Compound & Space group & Theory & Remark & Result \\
\hline
CrMn$_{2}$Cu & Fm$\bar{3}$m & PBEsol & doubtful: the cell is unstable against strain in DFT & VRH shear modulus G 51.14 GPa; polycrystalline Young's modulus (Hill) 139.3 GPa; single-crystal elastic constant C11 189.9 GPa; single-crystal elastic constant C12 158.0 GPa; single-crystal elastic constant C44 105.6 GPa; VRH Poisson's ratio 0.362 \\
Ti$_{10}$Si$_{6}$C & P$\bar{3}$1m & PET-OMat-S (machine-learned potential) & - & VRH shear modulus G 112.6 GPa; polycrystalline Young's modulus (Hill) 270.0 GPa; single-crystal elastic constant C11 328.6 GPa; single-crystal elastic constant C12 94.60 GPa; single-crystal elastic constant C13 64.62 GPa; single-crystal elastic constant C33 255.2 GPa \\
V$_{5}$Pt$_{3}$ & P$\bar{4}$m2 & PET-MAD-S 1.6 (machine-learned potential) & - & VRH shear modulus G 69.14 GPa; polycrystalline Young's modulus (Hill) 188.0 GPa; single-crystal elastic constant C11 387.9 GPa; single-crystal elastic constant C12 126.1 GPa; single-crystal elastic constant C13 149.6 GPa; single-crystal elastic constant C33 381.3 GPa \\
RaAgSF & P4/nmm & PBEsol & - & VRH shear modulus G 25.93 GPa; polycrystalline Young's modulus (Hill) 67.85 GPa; single-crystal elastic constant C11 101.8 GPa; single-crystal elastic constant C12 32.96 GPa; single-crystal elastic constant C13 46.97 GPa \\
HgZn5Se4Te2 & P31m & SevenNet-l3i5 (machine-learned potential) & - & VRH shear modulus G 18.59 GPa; polycrystalline Young's modulus (Hill) 49.57 GPa; single-crystal elastic constant C11 74.30 GPa; single-crystal elastic constant C12 40.21 GPa; single-crystal elastic constant C13 31.02 GPa; single-crystal elastic constant C33 92.46 GPa \\
Ba$_{2}$Y$_{2}$S$_{5}$ & Ima2 & PET-OMAD-S (machine-learned potential) & - & VRH shear modulus G 17.81 GPa; polycrystalline Young's modulus (Hill) 47.40 GPa; VRH Poisson's ratio 0.331; aggregate compressional wave velocity V$_{P}$ 4.287 km/s; polycrystalline transverse sound velocity 2.156 km/s; Debye temperature from elastic constants 232.9 K \\
V$_{6}$CrMn & Cmmm & PET-OMat-S (machine-learned potential) & - & VRH shear modulus G 42.93 GPa; polycrystalline Young's modulus (Hill) 120.0 GPa; VRH Poisson's ratio 0.397; aggregate compressional wave velocity V$_{P}$ 6.126 km/s; polycrystalline transverse sound velocity 2.528 km/s; Debye temperature from elastic constants 364.6 K \\
ScInAl2O6 & Cm & PBEsol & - & VRH shear modulus G 42.02 GPa; polycrystalline Young's modulus (Hill) 116.7 GPa; VRH Poisson's ratio 0.388; aggregate compressional wave velocity V$_{P}$ 6.895 km/s; polycrystalline transverse sound velocity 2.946 km/s \\
FeCoNi$_{4}$Zn$_{2}$C$_{2}$ & I4/mmm & PET-OMat-S (machine-learned potential) & - & VRH shear modulus G 84.52 GPa; polycrystalline Young's modulus (Hill) 223.0 GPa; single-crystal elastic constant C11 284.9 GPa; single-crystal elastic constant C12 203.4 GPa; single-crystal elastic constant C13 110.3 GPa; single-crystal elastic constant C33 432.9 GPa \\
WMn2Ge & P4/mmm & MACE-MPA-0 (machine-learned potential) & - & VRH shear modulus G 69.85 GPa; polycrystalline Young's modulus (Hill) 181.8 GPa; single-crystal elastic constant C11 183.3 GPa; single-crystal elastic constant C12 126.8 GPa; single-crystal elastic constant C13 114.3 GPa; single-crystal elastic constant C33 327.5 GPa \\
Hg3Zn5S7Se & P3m1 & Stillinger-Weber (force field) & - & VRH shear modulus G 28.17 GPa; polycrystalline Young's modulus (Hill) 75.98 GPa; single-crystal elastic constant C11 126.2 GPa; single-crystal elastic constant C12 64.39 GPa; single-crystal elastic constant C13 61.10 GPa; single-crystal elastic constant C33 127.6 GPa \\
Ba$_{2}$Sc$_{2}$Sn$_{2}$O & I4/mmm & LDA & - & VRH shear modulus G 30.24 GPa; polycrystalline Young's modulus (Hill) 74.96 GPa; single-crystal elastic constant C11 96.19 GPa; single-crystal elastic constant C12 47.28 GPa; single-crystal elastic constant C13 21.72 GPa; single-crystal elastic constant C33 70.88 GPa \\
ordered Sn$_{0.2}$Si$_{0.8}$ & I4$_{1}$/amd & r2SCAN & - & VRH shear modulus G 54.97 GPa; polycrystalline Young's modulus (Hill) 134.7 GPa; single-crystal elastic constant C11 162.8 GPa; single-crystal elastic constant C12 28.33 GPa; single-crystal elastic constant C13 53.39 GPa \\
Sb$_{2}$MoO$_{6}$ & Aea2 & PET-OMat-S (machine-learned potential) & - & VRH shear modulus G 22.35 GPa; polycrystalline Young's modulus (Hill) 52.18 GPa; VRH Poisson's ratio 0.167; aggregate compressional wave velocity V$_{P}$ 3.240 km/s; polycrystalline transverse sound velocity 2.048 km/s; Debye temperature from elastic constants 271.6 K \\
Pt$_{5}$CoAl$_{4}$ & P4/mmm & PET-OMat-S (machine-learned potential) & - & VRH shear modulus G 52.61 GPa; polycrystalline Young's modulus (Hill) 144.3 GPa; single-crystal elastic constant C11 251.3 GPa; single-crystal elastic constant C12 134.4 GPa; single-crystal elastic constant C13 171.7 GPa; single-crystal elastic constant C33 222.2 GPa \\
ZrCo$_{3}$ & Pm$\bar{3}$m & SevenNet-l3i5 (machine-learned potential) & - & VRH shear modulus G 42.52 GPa; polycrystalline Young's modulus (Hill) 118.2 GPa; single-crystal elastic constant C11 215.6 GPa; single-crystal elastic constant C12 162.0 GPa; single-crystal elastic constant C44 57.93 GPa; VRH Poisson's ratio 0.390 \\
Li$_{2}$PbCrO$_{4}$ & I$\bar{4}$2m & r2SCAN & doubtful: the cell is unstable against strain in DFT & VRH shear modulus G 12.34 GPa; polycrystalline Young's modulus (Hill) 35.40 GPa; single-crystal elastic constant C11 165.1 GPa; single-crystal elastic constant C12 67.56 GPa; single-crystal elastic constant C13 67.24 GPa; single-crystal elastic constant C33 102.2 GPa \\
Ag2AuCu5 & Immm & EAM (force field) & - & VRH shear modulus G 25.17 GPa; polycrystalline Young's modulus (Hill) 70.49 GPa; maximum zone-centre vibrational frequency of the computational cell 217.2 1/cm; E − E(Cmmm ordering) -9.981 meV/atom; VRH Poisson's ratio 0.400; aggregate compressional wave velocity V$_{P}$ 3.760 km/s \\
CdZrO$_{3}$ & Pnma & MACE-MPA-0 (machine-learned potential) & - & VRH shear modulus G 64.94 GPa; polycrystalline Young's modulus (Hill) 171.8 GPa; VRH Poisson's ratio 0.323; aggregate compressional wave velocity V$_{P}$ 6.251 km/s; polycrystalline transverse sound velocity 3.197 km/s; Debye temperature from elastic constants 451.7 K \\
KAcCl$_{4}$ & Imma & MACE-MPA-0 (machine-learned potential) & - & VRH shear modulus G 10.65 GPa; polycrystalline Young's modulus (Hill) 27.54 GPa; maximum zone-centre vibrational frequency of the computational cell 243.1 1/cm; E − E(P4/mmm ordering) 14.62 meV/atom; VRH Poisson's ratio 0.292; aggregate compressional wave velocity V$_{P}$ 3.224 km/s \\
Ag$_{2}$CdSnSe$_{3}$Te & Cm & PBEsol & - & VRH shear modulus G 13.36 GPa; polycrystalline Young's modulus (Hill) 36.81 GPa; VRH Poisson's ratio 0.377; aggregate compressional wave velocity V$_{P}$ 3.391 km/s; polycrystalline transverse sound velocity 1.505 km/s; Debye temperature from elastic constants 165.4 K \\
Mg3Hg3Se5Te & P3m1 & PBEsol & - & VRH shear modulus G 13.50 GPa; polycrystalline Young's modulus (Hill) 36.95 GPa; single-crystal elastic constant C11 71.20 GPa; single-crystal elastic constant C12 39.38 GPa; single-crystal elastic constant C13 32.49 GPa; single-crystal elastic constant C33 69.85 GPa \\
MgPb$_{3}$Sn$_{2}$S$_{6}$ & P3m1 & r2SCAN & - & VRH shear modulus G 31.87 GPa; polycrystalline Young's modulus (Hill) 81.44 GPa; single-crystal elastic constant C11 95.77 GPa; single-crystal elastic constant C12 39.41 GPa; single-crystal elastic constant C13 45.82 GPa \\
CoPtAuAgSn$_{4}$ & Cm & PET-OMat-S (machine-learned potential) & - & VRH shear modulus G 20.40 GPa; polycrystalline Young's modulus (Hill) 56.57 GPa; VRH Poisson's ratio 0.387; aggregate compressional wave velocity V$_{P}$ 3.304 km/s; polycrystalline transverse sound velocity 1.421 km/s; Debye temperature from elastic constants 172.6 K \\